First-principles data

With GGA-PBEsol, we obtain for a carbon dopant on a nitrogen site ($\mathrm{C_{N}}$) in Al$_{3}$NO$_{3}$ in R-3m, #166 (1-in-4 replacement) a lattice constant a of 5.641 Å, a lattice constant c of 14.17 Å, a mean distance from the doped site to its 4 nearest neighbours of 1.964 Å and a change in volume per atom of 1.362 %. With r²SCAN, we obtain for BaSr$_{2}$Ti$_{3}$O$_{9}$ in P-3m1, #164 a volume of 12.3 Å³/atom. Calculations on the (001) face of niningerite (MgS) (film 15.5 angstroms in thickness) with HSE06@PBE yield an ionization energy of 6.14 eV. With r²SCAN, we obtain for an aluminum dopant on a silicon site ($\mathrm{Al_{Si}}$) (site 1 of 4) in HfTi$_{3}$Si$_{4}$ in Pm, #6 (x_Al = 12.5%) a density of states within about 0.4 eV of the Fermi level of 0.415 states/eV per atom. With LDA, we obtain for a hafnium dopant on a thorium site ($\mathrm{Hf_{Th}}$) in ThFe$_{2}$ in Fd-3m, #227 (x_Hf = 25%) a density of states within about 0.4 eV of the Fermi level of 1.357 states/eV per atom, a spin polarisation near the Fermi level of -44.12 %, a net spin moment of the cell of 12.21 μB and a largest spin moment on one atom of 1.753 μB. With GGA-PBE, we obtain for Co8Si2VGe in Pm (remark: doubtful: it includes the strain energy of another functional's geometry) an energy of formation of -0.26 eV/atom. With GGA-PBE, we obtain for AgAl in R-3m, #166 a density of states within about 0.2 eV of the Fermi level of 0.322 states/eV per atom and a mean Fermi velocity of 9.978 10⁵ m/s. With PET-OMat-S (machine-learned potential), we obtain for a titanium dopant on a manganese site ($\mathrm{Ti_{Mn}}$) in AlB2-type MnB$_{2}$ (1-in-8 replacement) a substitution energy of -1.87 eV. Calculations on a neutral nickel vacancy ($\mathrm{V_{Ni}}$) in Ni$_{2}$B in I4/mcm, #140 (24 atoms/cell) with GGA-PBEsol yield a mean outward shift of the defect site's first shell of neighbours of -0.030 Å and a largest shift of a host atom of 0.129 Å. Calculations on a 2D sheet of NbSe$_{2}$ in P6$_{3}$/mmc, #194 (5-layer slab) with r²SCAN yield a density of states within about 0.2 eV of the Fermi level of 0.841 states/eV per atom. Calculations on a chlorine dopant on a sulfur site ($\mathrm{Cl_{S}}$) in Ge$_{4}$STe$_{3}$ in Cm, #8 (1-in-4 replacement) with GGA-PBE yield a calculated widest gap near the Fermi level of 0.390 eV and a calculated gap between filled and empty levels of 0.000 eV. With GGA-PBEsol, we obtain for YTi$_{2}$S$_{4}$I in P4/mmm, #123 an elastic constant C33 of 85.69 GPa and an elastic constant C44 of 14.91 GPa. With r²SCAN, we obtain for the (010) face of Nb$_{2}$AsP in Imm2, #44 (film 8.5 angstroms in thickness) a work function of 4.64 eV. Calculations on the (110) face of zinc-blende SiGe in F-43m, #216 (H-capped slab of thickness 7.8 Å) with GGA-PBE yield an ionization energy of 4.61 eV. Calculations on a neutral Nb vacancy in TaNb2Ru9 in P4/mmm (24-atom cell, from the pure elements) with PET-OMat-S (machine-learned potential) yield a defect formation energy of 4.07 eV. With PET-OMAD-S (machine-learned potential), we obtain for Ta$_{3}$NbN$_{4}$ in C2, #5 an energy of formation of -1.29 eV/atom.